Simulation summary

[DFT (LDA)] Al3Se3S (R-3m) (remark: doubtful: it includes the strain energy of another functional's geometry): ΔEf = -0.81 eV per atom